{"compound": "tetragonal LuAg₄", "space_group": "I4/m", "method": "r2SCAN+rVV10", "E_form [eV atom⁻¹]": -0.21}
{"compound": "alpha-rhombohedral boron", "system": "+0.8% strain applied along the [11-20] axis", "method": "HSE03", "remark": "doubtful", "conduction-band effective mass [m0]": 1.22, "experiment": "unstrained B (β-rhombohedral, R-3m): electron mass 4.5 m_e"}
{"compound": "orthorhombic Ru₃CoAgAl₄", "space_group": "Fmm2", "system": "+3.6% biaxial strain in (001), no Poisson relaxation", "method": "PBEsol", "spin polarization near the Fermi level [%]": -41.71, "maximum spin magnetic moment on a single atom [Bohr magnetons]": 1.788, "energy relative to the unstrained structure [meV atom⁻¹]": 39.29, "average in-plane normal stress (+ tensile, − compressive) [GPa]": 11.82}
{"compound": "InAsO4", "space_group": "P21/c", "method": "LDA", "conduction-band effective mass [m0]": 0.20}